According to r2SCAN+rVV10, AlN(10-10), with one NH2 on each top Al and one H on each top N, after replacing 2.2 NH2 per nm² by Cl (0.93 nm² supercell) has a mean Bader charge before modification of surface Al bonded to 1 Cl of the added atoms of 2.51 e, a mean net atomic charge (Bader) after modification, surface Al with 1 added Cl neighbors of 2.50 e, an initial mean bond distance to back-bonded N neighbours, intact bonds, for surface Al that takes up 1 added Cl of 1.898 Å and an average length of the unbroken Al–N back bonds after surface modification, for surface Al atoms with 1 added Cl attached of 1.875 Å. At the r2SCAN+rVV10 level, initially bare amorphous InGaZnO4, after adsorbing 1.7 HF per nm² (1.16 nm² cell) (remark: a rebuilt layer, which a real surface needn't reach; one patch of a glass that a learned potential made) shows a mean Bader charge before modification of surface Ga bonded to 1 F of the added atoms of 1.91 e, a mean net atomic charge (Bader) after modification, surface Ga with 1 added F neighbors of 1.99 e, an initial mean bond distance to back-bonded O neighbours, intact bonds, for surface Ga that takes up 1 added F of 1.873 Å and an average length of the unbroken Ga–O back bonds after surface modification, for surface Ga atoms with 1 added F attached of 1.876 Å. According to r2SCAN+rVV10, originally adsorbate-free Ge(100) with buckled dimer rows in p(2×2) order, with 12.5 O nm⁻² added by adsorption (1.28 nm² supercell) (remark: a rebuilt layer, which a real surface needn't reach) has a mean Bader charge before modification of surface Ge bonded to 2 O of the added atoms of -0.01 e, a mean net atomic charge (Bader) after modification, surface Ge with 2 added O neighbors of 1.27 e, a starting mean length of the surviving Ge–Ge back bonds at surface Ge to which 2 added O will be bonded of 2.488 Å and a ⟨d(Ge–Ge)⟩ of the intact back bonds after modification for surface Ge bonded to 2 of the added O atoms of 2.445 Å. According to r2SCAN+rVV10, initially bare InP(110), after adsorbing 6.1 HF per nm² (1.47 nm² cell) has a mean Bader charge before modification of surface In bonded to 2 F of the added atoms of 0.87 e, a mean net atomic charge (Bader) after modification, surface In with 2 added F neighbors of 1.40 e, an initial mean bond distance to back-bonded P neighbours, intact bonds, for surface In that takes up 2 added F of 2.512 Å and an average length of the unbroken In–P back bonds after surface modification, for surface In atoms with 2 added F attached of 2.581 Å. According to r2SCAN+rVV10, amorphous HfO₂ with an initial OH density of 6.7 × 10¹⁴ cm⁻², after adsorbing 3.3 × 10¹⁴ HF cm⁻² (1.20 nm² supercell) (remark: a rebuilt layer, which a real surface needn't reach; one patch of a glass that a learned potential made) has a mean Bader charge before modification of surface O bonded to 1 H of the added atoms of -1.30 e, a mean net atomic charge (Bader) after modification, surface O with 1 added H neighbors of -1.25 e, an initial mean bond distance to back-bonded Hf neighbours, intact bonds, for surface O that takes up 1 added H of 2.094 Å and an average length of the unbroken O–Hf back bonds after surface modification, for surface O atoms with 1 added H attached of 2.180 Å. According to r2SCAN+rVV10, bare anatase TiO₂(101) after bromine-for-oxygen substitution (2.6 O nm⁻² replaced, Br:O exchange ratio 2:1) (1.16 nm² supercell) has a mean Bader charge before modification of surface Ti bonded to 1 Br of the added atoms of 2.31 e, a mean net atomic charge (Bader) after modification, surface Ti with 1 added Br neighbors of 2.27 e, an initial mean bond distance to back-bonded O neighbours, intact bonds, for surface Ti that takes up 1 added Br of 1.950 Å and an average length of the unbroken Ti–O back bonds after surface modification, for surface Ti atoms with 1 added Br attached of 1.945 Å. According to r2SCAN+rVV10, TiN(100) + 1.4 Cl/nm² (adsorbed on the bare surface) (0.71 nm² supercell) has a mean Bader charge before modification of surface Ti bonded to 1 Cl of the added atoms of 1.84 e, a mean net atomic charge (Bader) after modification, surface Ti with 1 added Cl neighbors of 1.96 e, an initial mean bond distance to back-bonded N neighbours, intact bonds, for surface Ti that takes up 1 added Cl of 2.092 Å and an average length of the unbroken Ti–N back bonds after surface modification, for surface Ti atoms with 1 added Cl attached of 2.145 Å. According to r2SCAN+rVV10, S-covered Mo(110) at a coverage of 10.7 S atoms/nm², starting from the clean surface (0.84 nm² supercell) has a mean Bader charge before modification of surface Mo bonded to 2 S of the added atoms of -0.07 e, a mean net atomic charge (Bader) after modification, surface Mo with 2 added S neighbors of 0.38 e, a starting mean length of the surviving Mo–Mo back bonds at surface Mo to which 2 added S will be bonded of 2.695 Å and a ⟨d(Mo–Mo)⟩ of the intact back bonds after modification for surface Mo bonded to 2 of the added S atoms of 2.687 Å. At the r2SCAN+rVV10 level, a rearranged configuration of F-bearing a-Al₂O₃ after HF adsorption at 7.2 molecules/nm² (1.11 nm² supercell) (remark: a rebuilt layer, which a real surface needn't reach; one patch of a glass that a learned potential made) shows a mean Bader charge before modification of surface O bonded to 1 H of the added atoms of -1.72 e, a mean net atomic charge (Bader) after modification, surface O with 1 added H neighbors of -1.52 e, an initial mean bond distance to back-bonded Al neighbours, intact bonds, for surface O that takes up 1 added H of 1.781 Å and an average length of the unbroken O–Al back bonds after surface modification, for surface O atoms with 1 added H attached of 1.803 Å. According to r2SCAN+rVV10, the β-Ga₂O₃ (010) facet (fluorinated, rearranged, F in terminal and bridging positions) after an areal HF uptake of 4.4 nm⁻² (1.37 nm² supercell) (remark: a rebuilt layer, which a real surface needn't reach) has a mean Bader charge on the unmodified surface, lifted O bonded to 2 added H of -1.31 e, a ⟨q_Bader⟩ after modification, lifted surface O bonded to 2 added H of -1.21 e, an average length on the unmodified surface of the back bonds to Ga that stay intact, for surface O later lifted and bonded to 2 added H of 1.862 Å and an average length of the remaining back bonds to Ga on the modified surface, for lifted surface O binding 2 added H of 1.943 Å. According to r2SCAN+rVV10, Cl-covered Pd(110) at a coverage of 14.0 Cl atoms/nm², starting from the clean surface (0.86 nm² supercell) (remark: a rebuilt layer, which a real surface needn't reach; its electronic state is in doubt; r2SCAN+rVV10's magnetism here may be an artefact) has a mean Bader charge on the unmodified surface, lifted Pd bonded to 4 added Cl of -0.02 e and a ⟨q_Bader⟩ after modification, lifted surface Pd bonded to 4 added Cl of 0.70 e. At the r2SCAN+rVV10 level, a rearranged form of bare C54-TiSi2(001), after adsorbing 0.6 H per nm² (1.57 nm² supercell) shows a mean Bader charge before modification of surface Ti bonded to 1 H of the added atoms of 1.26 e, a mean net atomic charge (Bader) after modification, surface Ti with 1 added H neighbors of 1.27 e, an initial mean bond distance to back-bonded Si neighbours, intact bonds, for surface Ti that takes up 1 added H of 2.609 Å and an average length of the unbroken Ti–Si back bonds after surface modification, for surface Ti atoms with 1 added H attached of 2.642 Å. At the r2SCAN+rVV10 level, initially bare β-Si3N4(10-10), after adsorbing 2.3 HF per nm² (1.32 nm² cell) (remark: a rebuilt layer, which a real surface needn't reach) shows a mean Bader charge before modification of surface Si bonded to 1 F of the added atoms of 3.12 e, a mean net atomic charge (Bader) after modification, surface Si with 1 added F neighbors of 3.27 e, an initial mean bond distance to back-bonded N neighbours, intact bonds, for surface Si that takes up 1 added F of 1.644 Å and an average length of the unbroken Si–N back bonds after surface modification, for surface Si atoms with 1 added F attached of 1.716 Å. At the r2SCAN+rVV10 level, HF adsorbed at 3.1 nm⁻² on hydroxylated bixbyite Y₂O₃(111) bearing 3.1 bridge-bonded OH per nm² (1.94 nm² supercell) (remark: a rebuilt layer, which a real surface needn't reach) shows a mean Bader charge before modification of surface Y bonded to 1 F of the added atoms of 2.21 e, a mean net atomic charge (Bader) after modification, surface Y with 1 added F neighbors of 2.25 e, an initial mean bond distance to back-bonded O neighbours, intact bonds, for surface Y that takes up 1 added F of 2.301 Å and an average length of the unbroken Y–O back bonds after surface modification, for surface Y atoms with 1 added F attached of 2.333 Å. According to r2SCAN+rVV10, H-covered Pt(111) at a coverage of 30.0 H atoms/nm², starting from the clean surface (0.80 nm² supercell) (remark: a rebuilt layer, which a real surface needn't reach; r2SCAN+rVV10's magnetism here may be an artefact) has a mean Bader charge before modification of surface Pt bonded to 2 H of the added atoms of -0.05 e, a mean net atomic charge (Bader) after modification, surface Pt with 2 added H neighbors of 0.02 e, a starting mean length of the surviving Pt–Pt back bonds at surface Pt to which 2 added H will be bonded of 2.784 Å and a ⟨d(Pt–Pt)⟩ of the intact back bonds after modification for surface Pt bonded to 2 of the added H atoms of 2.761 Å. According to r2SCAN+rVV10, Cl-covered Ir(111) at a coverage of 7.9 Cl atoms/nm², starting from the clean surface (0.76 nm² supercell) has a mean Bader charge before modification of surface Ir bonded to 1 Cl of the added atoms of -0.07 e, a mean net atomic charge (Bader) after modification, surface Ir with 1 added Cl neighbors of 0.14 e, a starting mean length of the surviving Ir–Ir back bonds at surface Ir to which 1 added Cl will be bonded of 2.699 Å and a ⟨d(Ir–Ir)⟩ of the intact back bonds after modification for surface Ir bonded to 1 of the added Cl atoms of 2.700 Å. At the r2SCAN+rVV10 level, H-covered Ni(111) at a coverage of 28.9 H atoms/nm², starting from the clean surface (0.62 nm² supercell) shows a mean Bader charge before modification of surface Ni bonded to 1 H of the added atoms of 0.05 e, a mean net atomic charge (Bader) after modification, surface Ni with 1 added H neighbors of 0.04 e, a starting mean length of the surviving Ni–Ni back bonds at surface Ni to which 1 added H will be bonded of 2.448 Å and a ⟨d(Ni–Ni)⟩ of the intact back bonds after modification for surface Ni bonded to 1 of the added H atoms of 2.478 Å. According to r2SCAN+rVV10, the initially bare monoclinic ZrO₂ (-111) surface at a HBr coverage of 0.8 nm⁻² (1.33 nm² supercell) has a mean Bader charge before modification of surface O bonded to 1 H of the added atoms of -1.21 e, a mean net atomic charge (Bader) after modification, surface O with 1 added H neighbors of -1.29 e, an initial mean bond distance to back-bonded Zr neighbours, intact bonds, for surface O that takes up 1 added H of 1.979 Å and an average length of the unbroken O–Zr back bonds after surface modification, for surface O atoms with 1 added H attached of 2.178 Å. According to r2SCAN+rVV10, the GaN(0001) surface with 3/4 ML NH₂ and 1/4 ML NH₃ atop Ga, after substitution of F for 5.7 NH₂ per nm² (1.05 nm² supercell) (remark: the polar slab has an unscreened field) has a mean Bader charge before modification of surface Ga bonded to 1 F of the added atoms of 1.68 e, a mean net atomic charge (Bader) after modification, surface Ga with 1 added F neighbors of 1.77 e, an initial mean bond distance to back-bonded N neighbours, intact bonds, for surface Ga that takes up 1 added F of 1.949 Å and an average length of the unbroken Ga–N back bonds after surface modification, for surface Ga atoms with 1 added F attached of 1.933 Å. At the r2SCAN+rVV10 level, RuAl(110) + 12.0 Br/nm² (adsorbed on the bare surface) (1.00 nm² supercell) (remark: a rebuilt layer, which a real surface needn't reach; r2SCAN+rVV10's magnetism here may be an artefact) shows a mean Bader charge on the unmodified surface, lifted Al bonded to 4 added Br of 1.72 e and a ⟨q_Bader⟩ after modification, lifted surface Al bonded to 4 added Br of 2.37 e. At the r2SCAN+rVV10 level, HF adsorbed at 2.3 nm⁻² on hydroxylated bixbyite In₂O₃(111) bearing 3.4 bridge-bonded OH per nm² (1.78 nm² supercell) (remark: a rebuilt layer, which a real surface needn't reach) shows a mean Bader charge before modification of surface In bonded to 1 F of the added atoms of 1.93 e, a mean net atomic charge (Bader) after modification, surface In with 1 added F neighbors of 1.99 e, an initial mean bond distance to back-bonded O neighbours, intact bonds, for surface In that takes up 1 added F of 2.178 Å and an average length of the unbroken In–O back bonds after surface modification, for surface In atoms with 1 added F attached of 2.208 Å. At the r2SCAN+rVV10 level, an otherwise bare NiSi(010) slab (Pnma, with b the smallest lattice parameter) carrying 14.2 Br adatoms per nm² (1.13 nm² supercell) (remark: a rebuilt layer, which a real surface needn't reach; the starting surface has a lower form) shows a mean Bader charge before modification of surface Ni bonded to 1 Br of the added atoms of -0.41 e, a mean net atomic charge (Bader) after modification, surface Ni with 1 added Br neighbors of -0.28 e, an initial mean bond distance to back-bonded Si neighbours, intact bonds, for surface Ni that takes up 1 added Br of 2.278 Å and an average length of the unbroken Ni–Si back bonds after surface modification, for surface Ni atoms with 1 added Br attached of 2.231 Å. At the r2SCAN+rVV10 level, pristine MgO(100) after adsorption of 5.7 HCl/nm² (1.41 nm² supercell) (remark: a rebuilt layer, which a real surface needn't reach) shows a mean Bader charge before modification of surface O bonded to 1 H of the added atoms of -1.74 e, a mean net atomic charge (Bader) after modification, surface O with 1 added H neighbors of -1.52 e, an initial mean bond distance to back-bonded Mg neighbours, intact bonds, for surface O that takes up 1 added H of 2.104 Å and an average length of the unbroken O–Mg back bonds after surface modification, for surface O atoms with 1 added H attached of 2.140 Å. According to r2SCAN+rVV10, Cl-covered Ag(111) at a coverage of 6.9 Cl atoms/nm², starting from the clean surface (0.86 nm² supercell) has a mean Bader charge before modification of surface Ag bonded to 1 Cl of the added atoms of -0.02 e, a mean net atomic charge (Bader) after modification, surface Ag with 1 added Cl neighbors of 0.20 e, a starting mean length of the surviving Ag–Ag back bonds at surface Ag to which 1 added Cl will be bonded of 2.881 Å and a ⟨d(Ag–Ag)⟩ of the intact back bonds after modification for surface Ag bonded to 1 of the added Cl atoms of 2.861 Å.